Simulation summary

Calculations on the (100) face of tetragonal perovskite strontium hafnate (5.7 Å thick) with PBE yield a conduction band minimum below the vacuum level of 1.6 eV. With PET-OMat-S (machine-learned potential), we obtain for the (001) face of In2B (Pnnm) (3.8 Å thick) an E_surf of 0.5 J/m^2. Calculations on the (111) face of fcc aluminum (11.6 Å thick) with SevenNet-0 (machine-learned potential) yield an E_surf of 0.6 J/m^2. Experiment gives Al (Fm-3m) a mean surface energy of 1.14 J/m² (in ultra high vacuum or helium). Calculations on N_O (site 2 of 4) in ordered Hf0.25Zr0.75O2 (P-4m2) (N doping level: 6.25%) with PBE yield a net spin magnetisation per cell of 1 μB and a largest local magnetic moment (spin contribution) of 0.517 μB. Calculations on a neutral Al interstitial in InGaAlP3 (Imm2) (30-atom cell, from the pure elements) with PET-OMAD-S+D3(BJ) (machine-learned potential) yield a ΔE_f of 2.1 eV. With PBE, we obtain for the (101) face of cobalt distannide (I4/mcm) (4.1 Å thick) (remark: doubtful: it includes the strain energy of another functional's geometry) an E_surf of 0.7 J/m^2. With r2SCAN, we obtain for Rb3TaO8 (I-42m) a calculated VBM–CBM gap of 3.9 eV. Calculations on C_N in titanium nitride (I4/mmm) (+0.75% biaxial strain in the (001) plane, 1/16 doping) with r2SCAN yield a DOS near E_F (about ±0.4 eV) of 0.405 states/eV per atom. Calculations on the (010) face of SnSi5 (Imm2) (11.9 Å thick hydrogen-passivated film) with PBEsol yield a VBM depth below vacuum of 4.3 eV. With LDA, we obtain for Sb_Ge in wurtzite Si0.5Ge0.5 (1-in-18 replacement) (remark: doubtful: it includes the strain energy of another functional's geometry) an energy of substitution of 1.1 eV. Calculations on the (11-20) face of cesium oxide (R-3m) (6.4 Å thick) with r2SCAN yield a VBM depth below vacuum of 2.2 eV. With optB88-vdW, we obtain for S_N (next to 6 Zr) in Hf2Zr2CN3 (R3m) (1-in-12 replacement) a DOS near E_F (about ±0.4 eV) of 0.262 states/eV per atom. Calculations on the (11-20) surface of Ca2NF (R-3m) (3.5 Å film) with PBE+D3 (remark: doubtful: it includes the strain energy of another functional's geometry) yield an E_surf of 1.1 J/m^2. With r2SCAN, we obtain for a 2D slab of β-zirconium nitride chloride (1 ML) a VBM depth below vacuum of 6.9 eV. With PBEsol, we obtain for ordered Al0.75Ga0.25N (Pm) a cell volume per atom of 11 Å3/atom. Calculations on Te substituting for Cl in SiPCl (P1) (1 in 10) with MACE-MPA-0 (machine-learned potential) (remark: doubtful: it includes the strain energy of another functional's geometry) yield an energy of substitution of 1.3 eV.